First-principles data

PBEsol on r2SCAN+rVV10 geometries gives a (111) superlattice of perovskite BaTiO3 and BaZrO3 (3 and 1 cation planes in turn, stress-free, space group Cm, pseudocubic axes a ≤ b ≤ c) (remark: not checked against measurements; functionals give different space groups) a site-averaged aa component of the Zr Born effective charge tensor of 6.72 e, an average Zr Born charge Z* parallel to b of 6.72 e, an average Born effective charge of Zr along the c axis of 6.63 e, a site-averaged aa component of the O Born effective charge tensor of -3.12 e, an average O Born charge Z* parallel to b of -3.12 e and an average Born effective charge of O along the c axis of -3.03 e.